Relaxed structures from a DFT study of Si on Ga's site in free-standing monolayer GaTe

They can include metastable forms and reference structures, such as a clean host or a free molecule. Learned potentials proposed many of the starting structures, and made any amorphous part.

A slab (Ga71SiTe72, charge -1), relaxed in HSE06:
144
Lattice="24.5458 0 0 -12.2729 21.2573 0 0 0 21" pbc="T T F"
Te 0.002 2.461 7.582
Te -10.14 20.028 7.584
Te 4.115 2.375 7.659
Te 8.214 2.367 7.722
Te 6.157 5.929 7.723
Te 2.067 5.955 7.701
Te -6.081 20.068 7.699
Te 12.303 2.361 7.777
Te 16.389 2.352 7.815
Te -2.058 5.904 7.756
Te 10.25 5.917 7.761
Te 14.336 5.903 7.795
Te 18.42 5.88 7.809
Te -4.096 9.443 7.789
Te 16.366 9.448 7.802
Te 0 9.463 7.756
Te 4.108 9.482 7.752
Te 8.197 9.472 7.777
Te 12.281 9.462 7.794
Te -6.142 12.987 7.789
Te -2.042 12.991 7.776
Te 2.06 13.008 7.789
Te 6.154 13.029 7.8
Te 10.232 13.016 7.814
Te 14.303 13.011 7.808
Te -8.188 16.521 7.754
Te -4.076 16.524 7.755
Te 0.024 16.536 7.789
Te 4.13 16.555 7.844
Te -2.006 20.073 7.751
Te 2.089 20.071 7.8
Te 20.458 2.275 7.902
Te 12.2 16.578 7.9
Te 10.348 20.145 7.91
Te 8.24 16.606 7.956
Te 6.229 20.089 7.956
Ga 6.144 3.547 8.942
Ga 2.041 3.556 8.882
Ga -8.171 21.245 8.882
Ga 8.207 0 8.975
Ga 0.294 0.169 9.018
Ga -2.003 3.525 8.989
Ga 10.243 3.546 9
Ga 14.342 3.536 9.046
Ga -4.08 7.077 9.041
Ga 0.005 7.084 8.979
Ga 4.104 7.106 8.976
Ga 8.193 7.096 9
Ga 12.287 7.093 9.032
Ga 16.381 7.079 9.05
Ga -6.132 10.63 9.045
Ga -2.043 10.628 9.024
Ga 2.052 10.634 9.013
Ga 14.322 10.645 9.049
Ga 6.146 10.655 9.024
Ga 10.235 10.651 9.046
Ga -8.183 14.184 9.04
Ga -4.089 14.172 9.023
Ga 0.004 14.173 9.033
Ga -6.135 17.719 8.977
Ga -2.037 17.716 9.012
Ga -10.22 17.757 8.989
Ga 0.029 21.251 9.024
Ga 16.391 0 9.096
Ga 18.428 3.523 9.09
Ga 4.103 14.184 9.064
Ga 8.196 14.193 9.096
Ga 12.266 14.196 9.089
Ga 2.063 17.718 9.064
Ga 6.15 17.721 9.172
Ga 10.254 17.86 9.271
Ga 8.322 21.205 9.272
Ga 4.05 0.01 11.335
Ga 2.033 3.499 11.335
Ga 8.166 0 11.427
Ga 6.137 3.542 11.394
Ga 22.525 3.489 11.445
Ga 0.007 7.066 11.431
Ga 4.084 7.07 11.428
Ga -6.149 17.728 11.43
Ga 14.285 17.761 11.445
Si 12.073 21.141 11.407
Ga 10.229 3.543 11.452
Ga 14.331 3.537 11.499
Ga 18.425 3.514 11.54
Ga -4.075 7.058 11.494
Ga 8.184 7.086 11.452
Ga 12.281 7.089 11.484
Ga 16.379 7.08 11.503
Ga -6.133 10.63 11.498
Ga -2.045 10.619 11.477
Ga 2.042 10.615 11.466
Ga 6.122 10.616 11.476
Ga 10.23 10.641 11.499
Ga 14.322 10.643 11.502
Ga -8.197 14.198 11.493
Ga -4.098 14.175 11.476
Ga -0.01 14.165 11.485
Ga 4.082 14.162 11.518
Ga 8.149 14.153 11.542
Ga 12.256 14.199 11.539
Ga -2.059 17.716 11.465
Ga 2.033 17.709 11.518
Ga -0.017 21.25 11.476
Ga 4.059 21.236 11.543
Ga 6.124 17.706 11.623
Ga 10.157 17.852 11.753
Ga 8.267 21.126 11.754
Te 0.054 2.241 12.583
Te 4.085 2.357 12.607
Te 2.047 5.852 12.643
Te -6.18 20.102 12.643
Te -10.303 20.182 12.581
Te 8.167 2.365 12.673
Te 12.26 2.361 12.721
Te -2.006 5.864 12.703
Te 6.133 5.889 12.674
Te 10.224 5.901 12.711
Te 14.319 5.906 12.742
Te -4.081 9.435 12.735
Te 0.002 9.42 12.707
Te 4.079 9.414 12.709
Te 8.176 9.435 12.721
Te 12.275 9.446 12.742
Te 16.367 9.449 12.746
Te -6.141 13.004 12.735
Te -2.058 12.983 12.728
Te 2.024 12.965 12.736
Te -4.113 16.547 12.705
Te -0.032 16.526 12.735
Te -8.196 16.586 12.702
Te -2.079 20.082 12.708
Te 16.352 2.36 12.78
Te 20.494 2.371 12.774
Te 18.42 5.902 12.761
Te 6.104 12.94 12.768
Te 10.221 12.979 12.779
Te 14.322 13 12.76
Te 8.136 16.448 12.846
Te 4.041 16.504 12.801
Te 12.301 16.562 12.774
Te 1.986 20.071 12.768
Te 6.04 20.078 12.846
Te 9.814 19.837 13.418

A slab (Ga71SiTe72, charge +1), relaxed in rev-vdW-DF2:
144
Lattice="24.6431 0 0 -12.3216 21.3416 0 0 0 21" pbc="T T F"
Te 0 2.367 8.047
Te 4.126 2.381 7.964
Te 8.222 2.372 8.01
Te 12.322 2.371 8.012
Te 16.42 2.372 8.01
Te 20.517 2.382 7.964
Te -2.055 5.941 7.989
Te 2.055 5.941 7.989
Te 6.165 5.934 8.01
Te 10.27 5.929 8.012
Te 14.374 5.929 8.012
Te 18.478 5.934 8.01
Te -4.108 9.487 8.017
Te 0 9.49 8.01
Te 4.108 9.487 8.016
Te 8.214 9.485 8.012
Te 12.322 9.484 8.013
Te 16.429 9.485 8.012
Te -6.159 13.04 8.017
Te -2.053 13.042 8.014
Te 2.053 13.042 8.014
Te 6.16 13.04 8.017
Te 10.265 13.035 8.01
Te 14.379 13.035 8.01
Te -8.204 16.592 7.99
Te -4.103 16.596 8.01
Te 0 16.598 8.014
Te 4.103 16.596 8.01
Te 8.204 16.592 7.989
Te 12.322 16.577 7.964
Te -10.272 20.157 8.047
Te -6.149 20.151 7.989
Te -2.051 20.155 8.017
Te 2.051 20.155 8.017
Te 6.149 20.151 7.989
Te 10.272 20.158 8.046
Ga 4.142 0.022 9.246
Ga 20.501 0.023 9.246
Ga 2.092 3.576 9.245
Ga 22.551 3.576 9.246
Ga 10.27 17.742 9.245
Ga 14.372 17.742 9.247
Ga 0 0 9.27
Ga 8.219 0.002 9.287
Ga 12.322 0.004 9.297
Ga 16.424 0.002 9.288
Ga 6.173 3.564 9.278
Ga 10.275 3.561 9.293
Ga 14.368 3.561 9.293
Ga 18.47 3.563 9.278
Ga -4.11 7.116 9.288
Ga 0 7.119 9.278
Ga 4.111 7.117 9.288
Ga 8.221 7.117 9.293
Ga 12.322 7.114 9.295
Ga 16.422 7.117 9.293
Ga -2.054 10.673 9.294
Ga 2.054 10.673 9.294
Ga 6.164 10.669 9.297
Ga 10.268 10.663 9.294
Ga 14.375 10.663 9.294
Ga 18.479 10.668 9.297
Ga -8.214 14.224 9.288
Ga -4.105 14.226 9.295
Ga 0 14.227 9.296
Ga 4.105 14.226 9.294
Ga 8.214 14.223 9.288
Ga 12.322 14.213 9.279
Ga -6.156 17.782 9.278
Ga -2.051 17.783 9.294
Ga 2.051 17.783 9.294
Ga 6.155 17.782 9.278
Si 0 -0.002 11.722
Ga 8.212 0.004 11.747
Ga 16.432 0.004 11.748
Ga 4.156 0.053 11.696
Ga 20.489 0.053 11.696
Ga 2.122 3.572 11.696
Ga 6.18 3.568 11.738
Ga 18.463 3.567 11.738
Ga 22.521 3.572 11.697
Ga 0 7.114 11.735
Ga 4.109 7.109 11.747
Ga 20.534 7.109 11.748
Ga 8.22 14.228 11.748
Ga 12.322 14.206 11.739
Ga 16.424 14.228 11.748
Ga 10.289 17.718 11.696
Ga 14.353 17.718 11.698
Ga -6.16 17.784 11.735
Ga 6.16 17.784 11.735
Ga 12.322 0.004 11.755
Ga 10.275 3.561 11.751
Ga 14.368 3.561 11.751
Ga 8.221 7.118 11.751
Ga 12.322 7.114 11.753
Ga 16.422 7.118 11.751
Ga -2.053 10.671 11.752
Ga 2.054 10.671 11.751
Ga 6.164 10.668 11.755
Ga 10.268 10.663 11.751
Ga 14.376 10.663 11.751
Ga 18.479 10.669 11.755
Ga -4.107 14.227 11.752
Ga 0 14.227 11.754
Ga 4.107 14.227 11.752
Ga -2.053 17.784 11.751
Ga 2.053 17.784 11.751
Te 0 2.298 12.9
Te -10.33 20.192 12.901
Te 10.331 20.192 12.901
Te 4.119 2.378 13.03
Te 8.215 2.373 13.026
Te 12.322 2.372 13.036
Te 16.428 2.372 13.026
Te 20.524 2.378 13.03
Te -2.039 5.904 13.022
Te 2.039 5.904 13.022
Te 6.162 5.928 13.026
Te 10.268 5.928 13.034
Te 14.375 5.928 13.034
Te 18.481 5.927 13.026
Te -4.104 9.478 13.03
Te 0 9.475 13.027
Te 4.104 9.478 13.03
Te 8.215 9.484 13.036
Te 12.322 9.485 13.034
Te 16.428 9.484 13.036
Te -6.165 13.048 13.03
Te -2.055 13.041 13.034
Te 2.055 13.041 13.033
Te 6.165 13.048 13.03
Te 10.269 13.041 13.026
Te 14.374 13.041 13.026
Te -8.228 16.623 13.022
Te -4.116 16.604 13.027
Te 0 16.6 13.033
Te 4.116 16.604 13.027
Te 8.228 16.623 13.022
Te 12.321 16.585 13.03
Te -6.188 20.155 13.022
Te -2.061 20.156 13.03
Te 2.062 20.156 13.03
Te 6.189 20.155 13.021

A slab (Ga71SiTe72, net moment 1 μB), relaxed in r2SCAN+rVV10:
144
Lattice="24.3866 0 0 -12.1933 21.1194 0 0 0 21" pbc="T T F"
Te -0.005 2.397 7.9
Te 4.076 2.353 7.917
Te 2.041 5.892 7.937
Te -10.121 19.916 7.904
Te -6.07 19.94 7.938
Te 8.142 2.349 7.957
Te 12.202 2.346 7.981
Te 16.26 2.345 7.991
Te 20.309 2.326 7.998
Te -2.04 5.871 7.959
Te 6.105 5.876 7.956
Te 10.168 5.871 7.974
Te 14.23 5.866 7.987
Te 18.289 5.862 7.987
Te -4.068 9.387 7.986
Te -0.001 9.395 7.97
Te 4.072 9.402 7.971
Te 8.132 9.395 7.981
Te 12.195 9.391 7.987
Te 16.258 9.387 7.99
Te -6.098 12.903 7.986
Te -2.031 12.907 7.98
Te 2.038 12.913 7.985
Te 6.103 12.921 7.991
Te 10.161 12.91 7.992
Te 14.221 12.908 7.988
Te -8.129 16.418 7.96
Te -4.058 16.421 7.971
Te 0.009 16.428 7.985
Te 4.077 16.434 8.006
Te 12.169 16.426 7.999
Te 8.145 16.452 8.027
Te -2.015 19.945 7.971
Te 2.048 19.945 7.991
Te 6.127 19.947 8.026
Te 10.224 19.982 8.051
Ga 4.079 -0.002 9.158
Ga 8.139 0 9.218
Ga 12.204 -0.001 9.241
Ga 0.129 0.075 9.231
Ga -2.033 3.521 9.2
Ga 2.037 3.532 9.156
Ga 6.101 3.522 9.199
Ga 10.166 3.522 9.229
Ga 14.229 3.519 9.247
Ga -4.063 7.038 9.24
Ga 0.001 7.04 9.211
Ga 4.07 7.048 9.217
Ga 8.133 7.043 9.229
Ga 12.197 7.042 9.242
Ga 16.26 7.039 9.248
Ga -6.097 10.559 9.249
Ga -2.032 10.561 9.238
Ga 2.035 10.563 9.234
Ga 6.101 10.57 9.241
Ga 10.162 10.563 9.248
Ga 14.226 10.562 9.248
Ga -8.13 14.083 9.241
Ga -4.063 14.079 9.238
Ga 0.001 14.08 9.242
Ga -10.16 17.598 9.202
Ga -6.096 17.6 9.211
Ga -2.029 17.6 9.234
Ga 16.269 0.002 9.262
Ga 18.286 3.52 9.253
Ga 4.068 14.082 9.255
Ga 8.135 14.088 9.263
Ga 12.191 14.077 9.254
Ga 2.036 17.601 9.255
Ga 6.102 17.603 9.283
Ga 10.174 17.632 9.295
Ga 8.163 21.114 9.294
Ga 4.062 0.027 11.581
Ga 8.121 0.001 11.646
Ga 2.054 3.502 11.58
Ga 6.105 3.525 11.626
Ga 22.33 3.502 11.625
Ga 0.002 7.03 11.637
Ga 4.061 7.032 11.645
Ga -6.103 17.606 11.637
Ga 14.199 17.587 11.627
Ga 12.186 -0.002 11.667
Ga 10.162 3.521 11.656
Ga 14.226 3.518 11.674
Ga 18.28 3.517 11.679
Ga 8.13 7.04 11.656
Ga 12.195 7.041 11.669
Ga 16.259 7.039 11.674
Ga 20.325 7.025 11.669
Ga -6.098 10.559 11.675
Ga -2.033 10.555 11.664
Ga 2.031 10.554 11.66
Ga 6.091 10.555 11.667
Ga 10.159 10.561 11.674
Ga 14.225 10.561 11.674
Ga -4.069 14.08 11.664
Ga -0.005 14.077 11.669
Ga 4.06 14.075 11.681
Ga 8.118 14.077 11.691
Ga 12.186 14.073 11.68
Ga 16.246 14.09 11.67
Ga -2.038 17.601 11.661
Ga 2.026 17.599 11.681
Ga 6.093 17.597 11.71
Ga 10.138 17.608 11.726
Ga 4.056 21.111 11.69
Ga 8.124 21.097 11.725
Si 12.121 21.074 11.673
Te 0.02 2.279 12.831
Te -10.205 19.995 12.835
Te 4.065 2.347 12.875
Te 8.121 2.349 12.903
Te 12.186 2.347 12.924
Te 16.251 2.347 12.943
Te 20.324 2.352 12.934
Te -2.01 5.835 12.909
Te 2.024 5.828 12.884
Te 6.094 5.859 12.903
Te 10.157 5.864 12.919
Te 14.225 5.866 12.931
Te 18.29 5.865 12.936
Te -4.06 9.377 12.927
Te 0 9.368 12.912
Te 4.058 9.372 12.918
Te 8.125 9.38 12.925
Te 12.192 9.386 12.931
Te 16.257 9.386 12.934
Te -6.102 12.914 12.927
Te -2.039 12.902 12.926
Te 2.024 12.896 12.929
Te 6.086 12.891 12.94
Te 10.158 12.901 12.944
Te 14.224 12.908 12.937
Te -4.079 16.435 12.912
Te -0.013 16.424 12.929
Te 4.051 16.419 12.949
Te 12.199 16.426 12.935
Te -8.144 16.461 12.91
Te -2.047 19.948 12.919
Te 2.013 19.945 12.94
Te -6.132 19.957 12.885
Te 8.12 16.412 12.97
Te 6.08 19.945 12.97
Te 10.047 19.882 13.1

A slab (Ga71SiTe72, net moment 1 μB), relaxed in rev-vdW-DF2:
144
Lattice="24.6431 0 0 -12.3216 21.3416 0 0 0 21" pbc="T T F"
Te 0 2.384 7.992
Te 4.122 2.379 7.976
Te 8.22 2.377 7.997
Te 12.321 2.37 8.012
Te 16.422 2.377 7.995
Te 20.521 2.381 7.972
Te -2.049 5.934 7.976
Te 2.049 5.934 7.978
Te 6.169 5.93 7.997
Te 10.264 5.926 8.003
Te 14.377 5.926 8.002
Te 18.474 5.931 7.994
Te -4.109 9.492 8.004
Te 0 9.489 8.011
Te 4.108 9.492 8.004
Te 8.213 9.485 8.012
Te 12.321 9.488 8.003
Te 16.429 9.486 8.011
Te -6.156 13.037 8.004
Te -2.057 13.04 8.004
Te 2.056 13.04 8.004
Te 6.155 13.037 8.004
Te 10.27 13.033 7.996
Te 14.373 13.033 7.995
Te -8.207 16.6 7.976
Te -4.104 16.597 8.012
Te -0.001 16.603 8.004
Te 4.104 16.597 8.011
Te 8.208 16.6 7.974
Te 12.322 16.582 7.973
Te -10.258 20.15 7.995
Te -6.158 20.149 7.979
Te 6.158 20.15 7.972
Te -2.047 20.153 8.004
Te 2.046 20.154 8.004
Te 10.257 20.15 7.996
Ga 4.125 0.007 9.238
Ga 20.516 0.008 9.234
Ga 2.068 3.568 9.236
Ga 22.575 3.568 9.234
Ga 10.266 17.763 9.235
Ga 14.377 17.765 9.236
Ga 0 0.001 9.253
Ga 8.214 0 9.28
Ga 12.321 -0.002 9.288
Ga 16.43 -0.001 9.277
Ga 6.174 3.564 9.273
Ga 10.268 3.56 9.285
Ga 14.374 3.56 9.284
Ga 18.469 3.565 9.269
Ga -4.107 7.113 9.277
Ga -0.001 7.11 9.27
Ga 4.107 7.113 9.279
Ga 8.217 7.113 9.285
Ga 12.321 7.114 9.284
Ga 16.425 7.112 9.283
Ga -6.16 10.671 9.288
Ga -2.058 10.673 9.286
Ga 2.058 10.674 9.287
Ga 6.159 10.671 9.288
Ga 10.27 10.669 9.284
Ga 14.372 10.669 9.284
Ga -8.215 14.229 9.277
Ga -4.107 14.222 9.287
Ga 0 14.228 9.286
Ga 4.106 14.222 9.286
Ga 8.214 14.229 9.277
Ga 12.322 14.213 9.27
Ga -6.164 17.786 9.271
Ga -2.049 17.787 9.287
Ga 2.048 17.787 9.286
Ga 6.165 17.787 9.267
Ga 4.136 0.034 11.691
Ga 8.206 -0.001 11.747
Ga 12.322 -0.002 11.746
Ga 16.438 -0.001 11.744
Ga 20.507 0.036 11.687
Ga 2.097 3.563 11.689
Ga 6.18 3.568 11.732
Ga 10.269 3.559 11.742
Ga 14.375 3.559 11.741
Ga 18.462 3.569 11.728
Ga 22.545 3.563 11.687
Ga -4.104 7.106 11.744
Ga 0 7.103 11.728
Ga 4.101 7.106 11.746
Ga 8.216 7.113 11.742
Ga 12.321 7.114 11.747
Ga 16.426 7.113 11.741
Ga -6.16 10.671 11.746
Ga -2.058 10.671 11.744
Ga 2.057 10.672 11.744
Ga 6.159 10.672 11.746
Ga 10.269 10.669 11.741
Ga 14.373 10.669 11.741
Ga -8.219 14.235 11.745
Ga -4.109 14.223 11.744
Ga 0 14.228 11.748
Ga 4.108 14.224 11.743
Ga 8.218 14.236 11.745
Ga 12.322 14.205 11.729
Ga 10.284 17.743 11.688
Ga 14.36 17.742 11.689
Ga -6.169 17.79 11.728
Ga -2.05 17.787 11.744
Ga 2.051 17.788 11.743
Ga 6.17 17.79 11.725
Si -12.32 21.338 11.746
Te -0.002 2.336 12.935
Te -10.294 20.17 12.939
Te 10.297 20.174 12.934
Te 4.114 2.375 13.004
Te 8.214 2.378 13.024
Te 12.322 2.372 13.018
Te 16.429 2.378 13.022
Te 20.527 2.376 13
Te -2.034 5.893 13.016
Te 2.032 5.893 13.018
Te 6.166 5.925 13.024
Te 10.263 5.925 13.025
Te 14.38 5.925 13.024
Te 18.476 5.924 13.022
Te -4.106 9.485 13.026
Te 0 9.473 13.009
Te 4.105 9.486 13.026
Te 8.215 9.485 13.019
Te 12.321 9.491 13.024
Te 16.428 9.485 13.018
Te -6.16 13.042 13.026
Te -2.059 13.039 13.028
Te 2.059 13.04 13.028
Te 6.159 13.043 13.026
Te 10.274 13.039 13.023
Te 14.368 13.039 13.023
Te -8.233 16.633 13.017
Te -4.118 16.604 13.01
Te 0.001 16.604 13.028
Te 4.119 16.606 13.008
Te 8.234 16.635 13.016
Te 12.321 16.59 13.001
Te -6.2 20.155 13.02
Te -2.053 20.154 13.027
Te 2.054 20.154 13.026
Te 6.202 20.155 13.015

A slab (Ga71SiTe72, charge -1), relaxed in rev-vdW-DF2:
144
Lattice="24.6431 0 0 -12.3216 21.3416 0 0 0 21" pbc="T T F"
Te -0.018 2.508 7.621
Te -10.159 20.073 7.623
Te 4.113 2.375 7.781
Te 8.235 2.374 7.833
Te 6.173 5.946 7.833
Te 2.07 5.979 7.808
Te -6.109 20.144 7.808
Te 12.34 2.369 7.89
Te 16.442 2.365 7.912
Te -2.074 5.934 7.854
Te 10.279 5.935 7.875
Te 14.384 5.925 7.902
Te 18.482 5.913 7.902
Te -4.116 9.488 7.893
Te -0.003 9.505 7.864
Te 4.123 9.52 7.865
Te 8.221 9.503 7.891
Te 12.323 9.495 7.903
Te 16.427 9.484 7.909
Te -6.163 13.033 7.893
Te -2.051 13.044 7.886
Te 2.068 13.059 7.897
Te 6.178 13.078 7.91
Te 10.269 13.057 7.913
Te 14.361 13.05 7.903
Te -8.22 16.579 7.855
Te -4.091 16.587 7.864
Te 0.022 16.603 7.897
Te 4.141 16.619 7.944
Te -2.015 20.152 7.865
Te 2.093 20.153 7.91
Te 20.528 2.312 7.969
Te 12.266 16.623 7.97
Te 8.266 16.666 8.016
Te 6.244 20.167 8.015
Te 10.412 20.239 7.992
Ga 2.009 3.56 8.994
Ga -8.233 21.302 8.995
Ga -2.003 3.538 9.091
Ga 6.157 3.555 9.078
Ga 10.27 3.556 9.14
Ga -0.002 7.113 9.104
Ga 4.112 7.131 9.114
Ga 8.214 7.116 9.14
Ga 2.058 10.676 9.149
Ga -10.259 17.838 9.092
Ga -6.162 17.784 9.105
Ga -2.047 17.786 9.149
Ga -4.09 21.338 9.113
Ga 16.463 0.001 9.217
Ga 0.34 0.197 9.158
Ga 18.49 3.548 9.202
Ga 14.389 3.55 9.179
Ga -4.101 7.11 9.164
Ga 12.326 7.117 9.168
Ga 16.438 7.107 9.18
Ga -6.159 10.672 9.178
Ga -2.055 10.671 9.158
Ga 6.167 10.696 9.164
Ga 10.269 10.687 9.179
Ga 14.374 10.682 9.18
Ga -8.215 14.235 9.165
Ga -4.107 14.227 9.158
Ga 0.004 14.23 9.168
Ga 4.119 14.239 9.195
Ga 12.317 14.239 9.203
Ga 8.233 14.257 9.217
Ga 2.069 17.789 9.194
Ga 0.025 21.334 9.163
Ga 6.18 17.796 9.269
Ga 10.301 17.922 9.317
Ga 8.349 21.302 9.317
Ga 4.026 -0.001 11.457
Ga 2.011 3.485 11.456
Ga 6.152 3.552 11.534
Ga 14.38 3.549 11.636
Ga 22.613 3.506 11.556
Ga 10.257 3.552 11.597
Ga 0 7.093 11.561
Ga 4.091 7.092 11.572
Ga 8.205 7.107 11.597
Ga 12.321 7.114 11.625
Ga 16.436 7.107 11.637
Ga 20.542 7.088 11.624
Ga -6.16 10.671 11.635
Ga -2.056 10.661 11.615
Ga 2.049 10.658 11.607
Ga 6.144 10.66 11.62
Ga 10.263 10.679 11.637
Ga 14.373 10.681 11.638
Ga -4.117 14.23 11.615
Ga -0.008 14.223 11.626
Ga 16.41 14.245 11.624
Ga -6.178 17.795 11.562
Ga -2.067 17.787 11.607
Ga 14.344 17.83 11.557
Si 12.104 21.213 11.609
Ga -4.134 21.338 11.571
Ga -0.017 21.333 11.62
Ga 18.482 3.541 11.656
Ga 4.101 14.221 11.653
Ga 8.194 14.225 11.675
Ga 12.307 14.237 11.658
Ga 2.044 17.783 11.652
Ga 6.156 17.782 11.726
Ga 4.095 21.325 11.674
Ga 10.219 17.873 11.793
Ga 8.266 21.256 11.792
Te 0.021 2.264 12.8
Te 4.081 2.356 12.755
Te 8.187 2.372 12.846
Te 2.037 5.85 12.794
Te 6.148 5.904 12.847
Te -10.346 20.227 12.801
Te -6.235 20.18 12.794
Te 12.303 2.37 12.888
Te 16.417 2.373 12.937
Te 20.564 2.384 12.904
Te -2.023 5.882 12.853
Te 10.255 5.921 12.88
Te 14.371 5.926 12.905
Te 18.483 5.924 12.921
Te -4.101 9.473 12.899
Te -0.001 9.454 12.869
Te 4.092 9.454 12.879
Te 8.204 9.47 12.888
Te 12.317 9.483 12.906
Te 16.427 9.484 12.907
Te -2.066 13.035 12.893
Te 2.037 13.02 12.902
Te 6.138 13.006 12.927
Te 10.264 13.032 12.938
Te 14.372 13.045 12.922
Te -6.168 13.053 12.899
Te -8.238 16.648 12.854
Te -4.134 16.614 12.869
Te -0.027 16.596 12.901
Te 12.347 16.618 12.905
Te -2.088 20.159 12.878
Te 2.011 20.154 12.927
Te 4.075 16.58 12.951
Te 8.191 16.555 12.993
Te 6.111 20.158 12.993
Te 9.999 20.002 13.379
